Q: What does DFT (r2SCAN) give for a free-standing [110] nanowire (d = 0.8 nm) of AlRh (space group Pm-3m, cubic) (modeled as a periodic Al8Rh8 cell of 16 atoms)?
A: The mean relative bond-length change Δd/d_0 on relaxing the ideal bulk-truncated structure is -2.0 % and the max. NW cross-sectional width (nucleus to nucleus) is 6.6 Å.

Q: What does DFT (r2SCAN) give for a free-standing [10-10] nanowire (d = 0.81 nm) of MoP (space group P-6m2, hexagonal) (modeled as a periodic Mo10P10 cell of 20 atoms) (remark: partly reconstructed from the ideal cut)?
A: The mean relative bond-length change Δd/d_0 on relaxing the ideal bulk-truncated structure is 0.9 % and the max. NW cross-sectional width (nucleus to nucleus) is 7.3 Å.

Q: What does DFT (r2SCAN) give for a free-standing [111] nanowire (d = 0.57 nm) of Cu (space group Fm-3m, cubic) (periodic cell containing 14 atoms)?
A: The mean relative bond-length change Δd/d_0 on relaxing the ideal bulk-truncated structure is -2.6 % and the max. NW cross-sectional width (nucleus to nucleus) is 5.1 Å.

Q: What does DFT (r2SCAN) give for a free-standing [0001] nanowire (d = 0.56 nm) of Pd2Si (space group P-62m, hexagonal) (modeled as a periodic Pd4Si2 cell of 6 atoms) (remark: partly reconstructed from the ideal cut)?
A: The mean relative bond-length change Δd/d_0 on relaxing the ideal bulk-truncated structure is -0.1 % and the max. NW cross-sectional width (nucleus to nucleus) is 3.9 Å.